orthorhombic Pd4Sn in Cmmm, orthorhombic
functional: PET-OMat-S (machine-learned potential)
remark: without LO-TO splitting
top zone-centre optical mode: 199 cm^-1

tetragonal CdHg4Se5 in I-4, tetragonal
functional: r2SCAN meta-GGA
remark: without LO-TO splitting
top zone-centre optical mode: 181 cm^-1

trigonal RbLaS2 in P-3m1, trigonal
functional: r2SCAN meta-GGA
remark: without LO-TO splitting
top zone-centre optical mode: 245 cm^-1

cubic Fr2MoAgI6 in Fm-3m, cubic
functional: r2SCAN meta-GGA
remark: without LO-TO splitting
top zone-centre optical mode: 167 cm^-1